Calculations on GeSi₅(100) (#119) (7.7 Å film, hydrogen-capped) with HSE06@PBE yield a CBM depth below vacuum of 3.19 eV.
With DFT (PBEsol), we obtain for a (11-20)-cut slab of InN (about 7 Å thick, with Al for the outermost In) a CBM depth below vacuum of 4.38 eV.